Calculated properties

Task: estimate the r²SCAN+rVV10 result for C14H26CdN2O14S2 (space group P-1).
Answer: effective mass of electrons 4.30 m_e

Q: What does r²SCAN+rVV10 give for Ba3NbAs3O (space group Pnma)?
A: The effective mass of electrons is 1.20 m_e.

Q: What does r²SCAN+rVV10 give for C₉H₆OS (space group Pc, no. 7)?
A: The effective mass of electrons is 6.00 m_e.

Task: estimate the r²SCAN+rVV10 result for Rb₃HgGe₂Br₉ (space group P-3m1, no. 164).
Answer: effective mass of electrons 0.18 m_e

Task: estimate the DFT (r2SCAN) result for AgMgPO₄ (space group P-1, no. 2).
Answer: effective mass of electrons 0.60 m_e

Q: What does r²SCAN+rVV10 give for K₃PaPu₃Se₈ (space group R-3m, no. 166)?
A: The effective mass of electrons is 43.00 m_e.

Q: What does DFT (r2SCAN) give for CsMg2P3O10 (space group Pbcn)?
A: The effective mass of electrons is 0.51 m_e.

Task: estimate the r²SCAN+rVV10 result for C₁₂H₁₄O₄Zn (space group Cc, no. 9).
Answer: effective mass of electrons 4.80 m_e

Task: estimate the DFT (r2SCAN) result for Ba₂Be₂PuO₆ (space group R-3m, no. 166).
Answer: effective mass of electrons 7.10 m_e

Q: What does DFT (r2SCAN) give for Eu₃Ir₂H₁₂ (space group P-3m1, no. 164)?
A: The effective mass of electrons is 1.00 m_e.

Q: What does DFT (r2SCAN) give for M-type GdTaO₄ (space group C2/c, no. 15)?
A: The effective mass of electrons is 2.00 m_e.

Q: What does r²SCAN+U give for K₂Mn₂(P₂O₇)F₂ (space group Pbcn, no. 60)?
A: The effective mass of electrons is 0.52 m_e.